First-principles data

Ru (10-15) grain boundary by LDA (SIESTA, unrelaxed, basis: double-ζ polarised) → specific grain boundary resistance 0.6762 fΩ m²
a Σ3 twist (110) grain boundary in Mo with O for its roomy atom and O for its tight atom by LDA (SIESTA, on a learned potential's structure, single-ζ) → specific grain boundary resistance 1.302 fΩ m²